Computed values

When Ge,Ce-codoped polar orthorhombic Hf$_{0.5}$Zr$_{0.5}$O$_2$ (Pca2₁) with 6.25% Ge and 6.25% Ce on the cation sites (zero stress, single Hf$_{14}$Zr$_{14}$Ge$_2$Ce$_2$O$_{64}$ SQS cell, homogeneous polarization switching with polar and spacer layers interchanged) is calculated with r2SCAN+rVV10 (remark: the band's highest image may be no saddle; another path to the same state is lower), the volume per cation site (at the transition state) is 35.73 Å³ and the calculated band gap (at the transition state) is 2.37 eV.
We ran r2SCAN+rVV10 on wurtzite AlN co-doped with Li (16.7% of cation sites) and P (16.7% of cation sites) (stress-free, single Al$_{32}$Li$_8$P$_8$N$_{48}$ special quasirandom structure, collective polarization reversal through the hexagonal-BN-like intermediate) and found that its volume per cation site (at the transition state) is 19.10 Å³, its c/a ratio (at the transition state) is 1.259 and its calculated band gap (at the transition state) is 0.92 eV.
We ran r2SCAN+rVV10 on barium-doped Hf$_{0.5}$Zr$_{0.5}$O$_2$ in the polar Pca2_1 phase, Ba on 3.12% of cation sites with compensating V_O on 1.56% of O sites (in-plane cell vectors of the polar phase's (111) plane scaled by +3% biaxial strain, own orientation of lowest energy, one special quasi-random Zr$_{16}$Hf$_{15}$BaO$_{63}$ cell) and found that its volume per cation site is 34.99 Å³ and its mean in-plane stress (positive if tensile) is 8.2 GPa.
We ran r2SCAN+rVV10 on Ba,W-codoped polar orthorhombic ZrO$_2$ (Pca2₁) with 3.12% Ba and 3.12% W on the cation sites (zero stress, single Zr$_{30}$BaWO$_{64}$ SQS, homogeneous polarization switching via the tetragonal phase) and found that its volume per cation site (at the transition state) is 34.65 Å³ and its calculated band gap (at the transition state) is 3.13 eV.
We ran r2SCAN+rVV10 on polar orthorhombic (Pca21) Hf0.75Zr0.25O2 with Sc on 6.25% of the cation sites and compensating vacancies on 1.56% of the O sites (stress-free, one quasi-random Hf23Zr7Sc2O63 cell, uniform polarization reversal with the polar and spacer layers swapping roles) (remark: another path to the same state is lower) and found that its volume per cation site (at the transition state) is 35.49 Å³ and its calculated band gap (at the transition state) is 4.22 eV.
When HfO$_2$ + 12.5 at.% Gd (cation basis), orthorhombic Pbca, antipolar, with 3.12% of O sites empty to balance the dopant charge (in-plane cell vectors of the polar phase's (111) plane scaled by -2% biaxial strain, own orientation of lowest energy, one special quasi-random Hf$_{28}$Gd$_4$O$_{62}$ cell) is calculated with r2SCAN+rVV10, the volume per cation site is 33.31 Å³ and the mean in-plane stress (positive if tensile) is -6.6 GPa.
We ran r2SCAN+rVV10 on wurtzite GaN co-doped with Be (8.33% of cation sites) and Hf (8.33% of cation sites) (fully relaxed, one Ga$_{40}$Be$_4$Hf$_4$N$_{48}$ SQS, lowest unconstrained polarization switching pathway found for 48 f.u.) and found that its volume per cation site (at the transition state) is 23.11 Å³, its c/a ratio (at the transition state) is 1.627 and its calculated band gap (at the transition state) is 2.16 eV.
We ran r2SCAN+rVV10 on layered hexagonal ZnO doped with 8.33 cat% Be, held flat (in-plane lattice fixed to that of wurtzite (0001) at 0% biaxial strain, one Zn$_{44}$Be$_4$O$_{48}$ special quasirandom structure) and found that its volume per cation site is 21.50 Å³, its c/a ratio is 1.546 and its mean in-plane stress (positive if tensile) is -17.2 GPa.